Calculated properties

YTaCu$_2$Si$_4$ (space group P4mm, no. 99) was studied in MACE-MPA-0 (machine-learned potential) (remark: without LO-TO splitting), where its highest zone-center phonon frequency equals 325 cm⁻¹. TiTaC$_2$ (space group R3m, no. 160) (+1% biaxial strain parallel to (0001)) was studied in PET-MAD-S 1.6 (machine-learned potential), where its volume equals 14 Å³ per atom. Sr$_2$GeSi$_2$O$_8$ (space group P4bm, no. 100) was studied in PBE (remark: doubtful), where its hole mass (harmonic mean over directions) equals 6.687 m_e. Within r2SCAN, TiIr$_2$PtSi$_4$ (space group Pm, no. 6) (uniaxial strain ε = -3% along [010]) is found to have a volume of 15 Å³ per atom. ordered In$_{0.5}$Al$_{0.5}$Sb (space group P3m1, no. 156) was studied in PBE, where its formation energy equals -0.1 eV per atom. Ge4OS3 (space group Pm) was studied in HSE06@PBE, where its theoretical band gap equals 1.4 eV. CoAuC$_2$Se$_2$ (space group Pc, no. 7) (-1% biaxial strain parallel to (001)) was studied in PET-OMat-S (machine-learned potential), where its energy relative to the unstrained cell equals 2.298 meV/atom and its mean in-plane stress, positive in tension equals -2.811 GPa. VNbO4 (space group Cmmm) (-4.5% uniaxial strain along [100]) was studied in PBEsol, where its density of states within about 0.2 eV of the Fermi level equals 0.666 states/eV per atom, its spin polarisation near the Fermi level equals 86.01 %, its largest spin moment on one atom equals 1.588 μB, its energy relative to the unstrained cell equals 28.97 meV/atom and its uniaxial stress, positive in tension equals -17.53 GPa. Within PBE+D3(BJ), V$_2$WMoS$_8$ (space group P$\bar{6}$m2, no. 187) (-3% biaxial strain parallel to (0001)) is found to have a net magnetic moment of 0.1 μB per atom. TaSi$_3$C$_4$ (space group P3m1, no. 156) (uniaxial strain ε = +1.6% along [0001]) was studied in PBE, where its theoretical band gap equals 0.0 eV. Within LDA, Ga$_4$Te$_2$SeS (space group Cm, no. 8) (remark: doubtful: it includes the strain energy of another functional's geometry) is found to have a formation energy of -0.4 eV per atom. Within r2SCAN, Fe$_2$BSb (space group P2$_1$, no. 4) (+1.5% biaxial strain parallel to (001)) is found to have a net magnetic moment of 1.0 μB per atom. wurtzite CdSe (space group P63mc) was studied in r2SCAN, where its mean electron effective mass equals 0.10 electron masses. When it is measured, the electron mass is 0.13 m_e (wurtzite, 300 K). ScBiFe$_2$O$_6$ (space group R3, no. 146) was studied in PW91, where its net magnetic moment equals 0.6 μB per atom. InB$_2$N$_3$ (space group Cmc2$_1$, no. 36) (-1.5% biaxial strain parallel to (100)) was studied in PBE0@PBE, where its theoretical band gap equals 3.1 eV. AuInO$_2$ (space group P6$_3$/mmc, no. 194) (uniaxial strain ε = -1.2% along [11$\bar{2}$0]) was studied in PBEsol, where its energy relative to the unstrained cell equals 0.912 meV/atom and its uniaxial stress, positive in tension equals -1.461 GPa. Within PBE, Sc$_2$O$_3$ (space group R3m, no. 160) (uniaxial strain ε = -1.2% along [11$\bar{2}$0]) (remark: doubtful) is found to have a mean electron effective mass of 0.88 electron masses. Within PBE, NaScMn$_4$As$_4$ (space group C2/m, no. 12) (+2% (010) biaxial strain, out-of-plane dimension fixed) is found to have a density of states within about 0.2 eV of the Fermi level of 0.619 states/eV per atom, a spin polarisation near the Fermi level of -10.49 % and a largest spin moment on one atom of 2.076 μB. Co$_2$Ni$_2$Al$_3$ (space group R$\bar{3}$m, no. 166) was studied in PBE (remark: doubtful: it includes the strain energy of another functional's geometry), where its formation energy equals -0.1 eV per atom. NaBiTi$_2$O$_6$ (space group R3, no. 146) was studied in r2SCAN, where its energy relative to the P4/mmm structure equals -50.23 meV/atom. Within PBEsol, ordered Sc$_{0.5}$Al$_{0.5}$N (space group Pm, no. 6) is found to have a hole mass (harmonic mean over directions) of 0.455 m_e. In$_4$GaP$_3$As$_2$ (space group R3m, no. 160) (-2.4% biaxial strain parallel to (0001)) was studied in PET-MAD-S 1.6 (machine-learned potential), where its energy relative to the unstrained cell equals 12.37 meV/atom and its mean in-plane stress, positive in tension equals -3.330 GPa. Ba$_2$FeTaO$_6$ (space group P4/mmm, no. 123) (uniaxial strain ε = -2.4% along [100]) was studied in MACE-MPA-0 (machine-learned potential) (remark: not the ground state), where its energy relative to the unstrained cell equals 5.862 meV/atom and its uniaxial stress, positive in tension equals -5.801 GPa. GeBiSb$_3$Te$_7$ (space group P3m1, no. 156) (-1.2% biaxial strain parallel to (0001)) was studied in rev-vdW-DF2, where its lattice constant a equals 4.274 Å, its lattice constant c equals 24.06 Å, its density equals 6.718 g/cm³, its mean distance to the nearest neighbour equals 3.031 Å, its shortest distance from Sb to its first shell of neighbours equals 3.014 Å and its longest distance from Sb to its first shell of neighbours equals 3.187 Å.